1. Ti5Al2 [C2/m]: r2SCAN shortest distance from Al to its first shell of neighbours 2.809 Å, longest distance from Al to its first shell of neighbours 2.973 Å
2. monoclinic MgAgAl4 [C2/m, no. 12]: r2SCAN shortest distance from Al to its first shell of neighbours 2.822 Å, longest distance from Al to its first shell of neighbours 3.018 Å
3. monoclinic AlBN2 [Pm, no. 6]: r2SCAN+rVV10 shortest distance from Al to its first shell of neighbours 1.768 Å, longest distance from Al to its first shell of neighbours 1.972 Å
4. monoclinic AuAlS2 [C2/c, no. 15]: r2SCAN shortest distance from Al to its first shell of neighbours 2.370 Å, longest distance from Al to its first shell of neighbours 2.490 Å